At the HSE06 level, FFr2H3Ni (Fmm2, orthorhombic) shows a calculated band gap of 3.18 eV. According to PBEsol, the (010) surface of Ca5S4Se (C2/m) (4.0 Å film) has a calculated band gap of 2.82 eV. At the HSE06 level, Be2HgSe4Zn (Cm, monoclinic) shows a calculated band gap of 1.43 eV. At the HSE06 level, InGa4Sb5 (I-4) shows a calculated band gap of 0.61 eV. According to HSE06, NiV5(010) (Cmmm, orthorhombic) (18.1 Å film) has a calculated band gap of 0.00 eV. At the r2SCAN level, Co2Fe3Ni7(001) (C2, monoclinic) (18.1 Å film) shows a calculated band gap of 0.00 eV. At the HSEsol level, Mo3Ta2V(101) (P4/mmm, tetragonal) (11.9 Å film) shows a calculated band gap of 0.00 eV. According to HSE06, SrPb2V2O8 (R-3m) has a calculated band gap of 4.46 eV. According to r2SCAN, Ge4MoRu3 (R3, rhombohedral) has a calculated band gap of 0.00 eV. According to HSE06, the (010) surface of Tl5F3Br2 (C2/m) (8.6 Å film) has a calculated band gap of 3.69 eV. According to r²SCAN+rVV10, AlCo2Zr2(010) (Immm, orthorhombic) (15.6 Å film) has a calculated band gap of 0.00 eV. At the HSE06 level, LuO3V perovskite shows a calculated band gap of 2.43 eV.